When MgNiRhIn [F-43m] is calculated with DFT (r2SCAN), the relative change in magnetic moment per unit volumetric strain, (dM/M)/(dV/V) is 6.49 and the B is 135 GPa.
We ran DFT (r2SCAN) on IrNi4Pt4 [I4/mmm, no. 139] and found that its relative change in magnetic moment per unit volumetric strain, (dM/M)/(dV/V) is 0.98 and its B is 243 GPa.
We ran DFT (r2SCAN) on Co2Sc2Zr3 [C2/m, no. 12] and found that its relative change in magnetic moment per unit volumetric strain, (dM/M)/(dV/V) is 2.23 and its B is 89.2 GPa.
We ran DFT (r2SCAN) on CMg2Sc6 [Fm-3m, no. 225] and found that its relative change in magnetic moment per unit volumetric strain, (dM/M)/(dV/V) is 3.03 and its B is 62.6 GPa.
When Cr6LaS8 [R-3, no. 148] is calculated with DFT (r2SCAN), the relative change in magnetic moment per unit volumetric strain, (dM/M)/(dV/V) is 0.54 and the B is 64.5 GPa.
When BTe2Ti6 [P-62m, no. 189] is calculated with DFT (r2SCAN), the relative change in magnetic moment per unit volumetric strain, (dM/M)/(dV/V) is 4.97 and the B is 126 GPa.
We ran DFT (r2SCAN) on Fe2Ru4GaAl [P4/mmm] and found that its relative change in magnetic moment per unit volumetric strain, (dM/M)/(dV/V) is 0.75 and its B is 233 GPa.
We ran DFT (r2SCAN) on In3La5Sr [P-62m, no. 189] and found that its relative change in magnetic moment per unit volumetric strain, (dM/M)/(dV/V) is 0.68 and its B is 39.1 GPa.
When BaCa5Sr6 [Immm, no. 71] is calculated with DFT (r2SCAN), the relative change in magnetic moment per unit volumetric strain, (dM/M)/(dV/V) is 3.37 and the B is 13.2 GPa.
We ran DFT (r2SCAN) on Ga2La2Sn [Cmcm, no. 63] and found that its relative change in magnetic moment per unit volumetric strain, (dM/M)/(dV/V) is -0.76 and its B is 63.4 GPa.
We ran DFT (r2SCAN) on AsC2Sc4 [Cmcm, no. 63] and found that its relative change in magnetic moment per unit volumetric strain, (dM/M)/(dV/V) is 0.25 and its B is 121 GPa.
We ran DFT (r2SCAN) on Cu3Fe2Pd3 [Immm, no. 71] and found that its relative change in magnetic moment per unit volumetric strain, (dM/M)/(dV/V) is 0.34 and its B is 170 GPa.
We ran r²SCAN+rVV10 on La2NiBi [Pnma] and found that its relative change in magnetic moment per unit volumetric strain, (dM/M)/(dV/V) is 1.56 and its B is 52.6 GPa.
We ran r²SCAN+U+rVV10 on NiPtF2 [R-3m] and found that its relative change in magnetic moment per unit volumetric strain, (dM/M)/(dV/V) is 0.11 and its B is 34.7 GPa.
We ran DFT (r2SCAN) on CrPt2Rh [P4/mmm, no. 123] and found that its relative change in magnetic moment per unit volumetric strain, (dM/M)/(dV/V) is 1.64 and its B is 236 GPa.
We ran r²SCAN+rVV10 on MnSnS3 [Pnma] and found that its relative change in magnetic moment per unit volumetric strain, (dM/M)/(dV/V) is 0.28 and its B is 33.9 GPa.